DFT results

Task: estimate the PBE0-D3(BJ)/SMD//B3LYP-D4 result for the aqueous cleavage of the Zr-O bond of Zr(OH)3-OZr(OH)3 (a cluster model of ZrO2) by water (helped by NH3) (3 further explicit waters, etchant at 1 mol/L, hydrolysis) (remark: this method missed its lab check; in ωB97M-V/SMD it lies below a neighboring minimum, so is no barrier from that side; includes the metal's uptake of water; the metal may hold too few waters; forms with a further bridge, which can be much lower, were left out).
Answer: Gibbs energy of the activated complex for zirconium–oxygen bond rupture minus that of the isolated reactants at 25 °C -29.1 kJ mol⁻¹

Q: What does PBE0-D3(BJ)/SMD//B3LYP-D4 give for the Si-H oxidation step for SiGe in aqueous PAA (peracetic acid) modeled with the Si(GeH3)(SiH3)2-H cluster (+3 explicit H2O, 1 M etchant, 1-step oxidation) (remark: this method missed its lab check)?
A: The Gibbs energy of the transition state relative to the separated reactants (Si-O forms, H-O forms, Si-H breaks, O-O breaks and H transfer, 25 °C) is 125.2 kJ mol⁻¹.

Q: What does ωB97M-V/C-PCM//B3LYP-D4 give for the aqueous oxidation of the Ge-H bond of GeH2(GeH3)-H (a cluster model of germanium) by H2O2 with F⁻ (3 extra explicit H2O, preassociated etchant at 1 mol/L, concerted oxidation) (remark: this method missed its lab check; probably too high, as this functional overestimates saddles with a long O-O bond)?
A: The Gibbs energy of the transition state relative to the separated reactants (Ge-O forms, H-O forms, Ge-H breaks, O-O breaks and H transfer, 25 °C) is 177.3 kJ mol⁻¹.

Q: What does ωB97M-V/C-PCM//B3LYP-D4 give for the Ge-Ge bond of the germanium cluster model Ge(GeH3)3-GeH3 undergoing oxidation by peroxyacetic acid plus HF in aqueous solution (3 extra explicit H2O, preassociated etchant at 1 mol/L, concerted oxidation) (remark: this method missed its lab check; probably too high, as this functional overestimates saddles with a long O-O bond)?
A: The transition-state Gibbs free energy relative to separated reactants, formation of 2 Ge-O bonds with Ge-Ge and O-O cleavage at 25 °C is 162.5 kJ mol⁻¹.

Q: What does ωB97M-V/SMD//B3LYP-D4 give for the aqueous cleavage of the Zr-O bond of Zr(OSiH3)2(OH)-OSiH3 (a cluster model of a silicate of Zr) by OH⁻ (3 further explicit waters, etchant at 1 mol/L, hydrolysis) (remark: this method missed its lab check; the vibrations don't confirm a saddle; includes the metal's uptake of water; the metal may hold too few waters; forms with a further bridge, which can be much lower, were left out)?
A: The Gibbs energy of the activated complex for zirconium–oxygen bond rupture minus that of the isolated reactants at 25 °C is -15.1 kJ mol⁻¹.

Task: estimate the r2SCAN-D4/SMD//B3LYP-D4 result for hydrolysis of the Zn–Te bond in the ZnTe cluster model Zn(OH)(H2O)2-TeH by H2O in aqueous solution (hydrolysis in pure water, 3 additional explicit water molecules) (remark: this method missed its lab check; the vibrations don't confirm a saddle; includes the metal's uptake of water; the metal may hold too few waters).
Answer: Gibbs energy of the activated complex for zinc–tellurium bond rupture minus that of the isolated reactants at 25 °C 33.9 kJ mol⁻¹

Task: estimate the ωB97M-V/C-PCM//B3LYP-D4 result for the aqueous oxidation of the Si-H bond of SiH(CH3)2-H (a cluster model of hydrogen-rich SiC or SiCO) by peracetic acid (+3 explicit H2O, 1 M etchant, 1-step oxidation) (remark: this method missed its lab check; probably too high, as this functional overestimates saddles with a long O-O bond).
Answer: Gibbs free energy of activation relative to the separated reactants at 25 °C (Si–O and H–O forming, Si–H and O–O breaking, 2 H transferred) 144.1 kJ mol⁻¹

Q: What does ωB97M-V/SMD//B3LYP-D4 give for acid-promoted Hf-O bond hydrolysis of HfF3-OSi(OH)3 by H3O⁺ in aqueous solution (cluster model of Hf silicate) (3 extra explicit H2O, [etchant] = 1 M, hydrolysis pathway) (remark: this method missed its lab check; includes the metal's uptake of water; the metal may hold too few waters; forms with a further bridge, which can be much lower, were left out)?
A: The Gibbs energy of the activated complex for hafnium–oxygen bond rupture minus that of the isolated reactants at 25 °C is -48.0 kJ mol⁻¹.

Task: estimate the ωB97M-V/C-PCM//B3LYP-D4 result for the oxidation of the Si–H bond in the SiGe cluster model Si(GeH3)3–H by H2SO5 in aqueous solution (3 extra explicit H2O, preassociated etchant at 1 mol/L, concerted oxidation) (remark: this method missed its lab check; probably too high, as this functional overestimates saddles with a long O-O bond).
Answer: Gibbs free energy of activation relative to the separated reactants at 25 °C (Si–O and H–O forming, Si–H and O–O breaking, 2 H transferred) 155.4 kJ mol⁻¹

Q: What does ωB97M-V/SMD//B3LYP-D4 give for oxidation by aqueous peracetic acid (PAA) of the Ge–Ge bond in germanium modeled as a GeH2(GeH3)–GeH3 cluster (+3 explicit H2O, 1 M etchant, 1-step oxidation) (remark: this method missed its lab check; probably too high, as this functional overestimates saddles with a long O-O bond)?
A: The G_TS − G_reactants (separated reactants) for making 2 Ge-O bonds, breaking Ge-Ge and O-O and transferring H, at 25 °C is 146.5 kJ mol⁻¹.

Q: What does ωB97M-V/C-PCM//B3LYP-D4 give for the Ge–H bond of the SiGe model cluster GeH(SiH3)2–H oxidized by aqueous H2O2 in the presence of HF (3 extra explicit H2O, preassociated etchant at 1 mol/L, concerted oxidation) (remark: this method missed its lab check; probably too high, as this functional overestimates saddles with a long O-O bond)?
A: The Gibbs energy of the transition state relative to the separated reactants (Ge-O forms, H-O forms, Ge-H breaks, O-O breaks and H transfer, 25 °C) is 156.2 kJ mol⁻¹.